transition-state theory on rev-vdW-DF2//r2SCAN+rVV10 predicts that the reaction Si2H6(g) → SiH3* + SiH3* (dissociative adsorption; SiH3 goes to the Ge adatom and SiH3 to the Ge rest atom) at an adatom and the nearest rest atom (bare Ge and bare Ge) on bare Ge(111)-(2×2) surface with adatoms (lateral cell area of 1.66 nm²) (remark: r2SCAN+rVV10 missed its lab check on barriers) has a log10 of the rate of crossing the barrier in s⁻¹ (from the gas at 1 Torr, per free site, 300 °C) of -3.2, a log10 of the rate of crossing the barrier in s⁻¹ (from the gas at 1 Torr, per free site, 400 °C) of -2.3, a log10 of the rate of crossing the barrier in s⁻¹ (from the gas at 1 Torr, per free site, 500 °C) of -1.7, a log10 of the rate constant of crossing the barrier in s⁻¹ (from the adsorbed state, 300 °C) of 3.5, a log10 of the rate constant of crossing the barrier in s⁻¹ (from the adsorbed state, 400 °C) of 4.6 and a log10 of the rate constant of crossing the barrier in s⁻¹ (from the adsorbed state, 500 °C) of 5.5.
transition-state theory on HSE06-D3(BJ)//r2SCAN+rVV10 gives the reaction O-SiMe3* + H2O → O-H* + SiMe3(OH) (inhibitor's displacement; following O-H* + SiMe3(NMe2) → O-SiMe3* + HNMe2; the grafted Si is bonded to one O of the surface) on hydroxylated (101) surface of α-cristobalite SiO₂, 4.9 OH nm⁻², all single silanols (lateral cell area of 1.63 nm²) (remark: not checked against measurements) a log10 of the rate of crossing the barrier in s⁻¹ (from the gas at 1 Torr, per free site, 100 °C) of -14.8, a log10 of the rate of crossing the barrier in s⁻¹ (from the gas at 1 Torr, per free site, 200 °C) of -11.4, a log10 of the rate of crossing the barrier in s⁻¹ (from the gas at 1 Torr, per free site, 300 °C) of -9.2, a log10 of the rate of crossing the barrier in s⁻¹ (from the gas at 1 Torr, per free site, 400 °C) of -7.6, a log10 of the rate constant of crossing the barrier in s⁻¹ (from the adsorbed state, 100 °C) of -12.2 and a log10 of the rate constant of crossing the barrier in s⁻¹ (from the adsorbed state, 200 °C) of -7.1.
transition-state theory on HSE06-D3(BJ)//r2SCAN+rVV10 predicts that the reaction Si3H8(g) → SiH(SiH3)2* + H* (dissociative adsorption) at neighbouring atoms of two dimers in one row (bare Ge and bare Ge) on bare silicon (001) wafer surface, 2×1 reconstructed (lateral cell area of 2.36 nm²) (remark: r2SCAN+rVV10 missed its lab check on barriers; a state with two lone dangling bonds may have a lower, spin-polarized form) has a log10 of the rate of crossing the barrier in s⁻¹ (from the gas at 1 Torr, per free site, 400 °C) of 3.0, a log10 of the rate of crossing the barrier in s⁻¹ (from the gas at 1 Torr, per free site, 600 °C) of 2.5, a log10 of the rate of crossing the barrier in s⁻¹ (from the gas at 1 Torr, per free site, 800 °C) of 2.2, a log10 of the rate of crossing the barrier in s⁻¹ (from the gas at 1 Torr, per free site, 1000 °C) of 2.1, a log10 of the rate constant of crossing the barrier in s⁻¹ (from the adsorbed state, 400 °C) of 8.2 and a log10 of the rate constant of crossing the barrier in s⁻¹ (from the adsorbed state, 600 °C) of 9.1.
transition-state theory on RPBE//r2SCAN+rVV10 predicts that the reaction PH3(g) → PH2* + H* (dissociative adsorption) at the two atoms of the upper terrace's last dimer (bare Si and bare Si) on clean Si(001)-(2×1) surface with rebonded SB step edges (lateral cell area of 4.73 nm²) (remark: r2SCAN+rVV10 missed its lab check on barriers; a bare dimer is flat rather than buckled in some state; the steps were kept buckled, though a level form with spins is lower in some methods) has a log10 of the rate of crossing the barrier in s⁻¹ (from the gas at 1 Torr, per free site, 400 °C) of 2.1, a log10 of the rate of crossing the barrier in s⁻¹ (from the gas at 1 Torr, per free site, 600 °C) of 2.2, a log10 of the rate of crossing the barrier in s⁻¹ (from the gas at 1 Torr, per free site, 800 °C) of 2.3, a log10 of the rate of crossing the barrier in s⁻¹ (from the gas at 1 Torr, per free site, 1000 °C) of 2.4, a log10 of the rate constant of crossing the barrier in s⁻¹ (from the adsorbed state, 400 °C) of 7.6 and a log10 of the rate constant of crossing the barrier in s⁻¹ (from the adsorbed state, 600 °C) of 8.7.